Simulation summary

Si(100)-(2×1) passivated with one H per dimer atom (two per dimer), etch step (*Si)2(*SiH)SiF + HF(g) + H2O(g) → (*Si)(*SiH)SiF2 + *SiH + H2O(g) (HF breaking the Si-Si back bond, with H2O as the proton's relay), 1.18 nm² cell; ωB97M-V//r²SCAN+rVV10 with a CCSD(T) cluster correction (remark: r2SCAN+rVV10 missed its lab check on barriers; a higher saddle may lie on the way; the saddle covers only a later part of the step; the saddle covers only part of the step); E_a,rev (from the adsorbed products) 1.90 eV